First-principles data

crystal & symmetry & theory & bulk modulus B [GPa] \\
\hline
PrFe4B4 & P4_2/n, no. 86 & r2SCAN meta-GGA & 156 \\
CaPd2As & Pnma, no. 62 & r2SCAN meta-GGA & 102 \\
K2Er2B2TeO10 & P2_1/c, no. 14 & r2SCAN meta-GGA & 119 \\
Ga4GeBi2Te & I-42m, no. 121 & r2SCAN+rVV10 & 49 \\
CaMg30VO32 & P4/mmm, no. 123 & r2SCAN+U & 165 \\
TiV2O7 & Pa-3, no. 205 & DFT (PBEsol) & 73 \\
ZnInAsTe & I2_12_12_1, no. 24 & r2SCAN+rVV10 & 55 \\
Hg3BeS4 & I-42m, no. 121 & r2SCAN+rVV10 & 70 \\
antiperovskite Sr3SbN & Pm-3m & r2SCAN+rVV10 & 52 \\
CaMnF6 & R-3, no. 148 & r2SCAN meta-GGA & 15 \\
YCoGe2 & Cmcm, no. 63 & r2SCAN meta-GGA & 115 \\
Zr5Zn4 & P6_3/mcm, no. 193 & r2SCAN meta-GGA & 103 \\
Ti2NbZn & Fm-3m, no. 225 & r2SCAN+rVV10 & 118 \\
BaIn2Bi & Cmcm, no. 63 & DFT-LDA & 37 \\
La3Si4 & Immm, no. 71 & r2SCAN meta-GGA & 78 \\
ScTiN2 & P4/mmm & r2SCAN meta-GGA & 251 \\